r2SCAN+rVV10 run on Ba2FeAs2 in Ibam finished: volume = 30 Å3/atom
HSEsol run on Cs2AgCuBr6 in I4/mmm finished: volume = 31 Å3/atom
DFT (r2SCAN) run on NdMn6Sn6 in No. 71 (remark: 4f levels left out) finished: theoretical bandgap energy = 0.0 eV
HSEsol run on KAuTe2 in No. 13 finished: volume = 37 Å3/atom